Ti2Pt2GeSn (space group R3m, #160) / LDA / electron effective mass m*: 0.55 m0
Ga2CdGeAs4 (space group I-42m, #121) / HSE06 / electron effective mass m*: 0.04 m0
BiSb3SSeTe4 (space group Cm, #8) / r²SCAN+D3(BJ) / electron effective mass m*: 0.16 m0
Ga4As2PSb (space group I-4, #82) / PBEsol / electron effective mass m*: 0.03 m0
MgGeSe2 (space group P-3m1, #164) / WC / electron effective mass m*: 0.14 m0
NaLiSe (space group P42/mmc) / TPSS / electron effective mass m*: 0.26 m0
CdMgGe2P3As (space group P1, #1) / WC / electron effective mass m*: 0.10 m0
Sc3AsS2Se4 (space group Cm, #8) / r²SCAN+D3(BJ) / electron effective mass m*: 0.77 m0